crystal	symmetry	case	functional	calculated bandgap energy [eV]
trigonal Bi2 Fe1 O9 Sr3	P3̄m1	-	PBEsol+DMFT	0.00
hexagonal Bi1 Ti1	P6₃/mmc	started as P63/mmc	hybrid DFT (HSE06)	0.00
monoclinic Au2 Ba2 Bi1 Lu1 Te6	C2/m	-	DFT (PBEsol)	0.59
trigonal Ag1 F6 Ga1 Sn1	P3	-	hybrid DFT (HSE06)	5.06